hexagonal Cu₁₁Al (space group No. 189) by r2SCAN+D3(BJ) → D(E) averaged from about 0.4 eV below to about 0.4 eV above E_F 0.294 states/eV per atom